Simulation summary

(01-12) surface of α-AlF3 at its pentacoordinate site, reaction Al(Me2amd)2* + F* → Al vacancy + AlF(Me2amd)2(g) (Me2amd = N,N'-dimethylacetamidinate) at a top Al atom (originally bonded to 5 F), A = 1.92 nm² per surface cell by ωB97M-V//r2SCAN+rVV10 (remark: not checked against measurements; a state may be metastable) -> etch product desorption energy 4.85 eV
bare wz-ZnO(10-10), reaction ZnCl2(PEt3)2* + 2 H* (on O) → Zn vacancy holding 2 H + ZnCl2(PEt3)2(g) at a top Zn atom (originally bonded to 3 O), A = 1.34 nm² per surface cell by ωB97M-V//r2SCAN+rVV10 (remark: not checked against measurements) -> etch product desorption energy 3.80 eV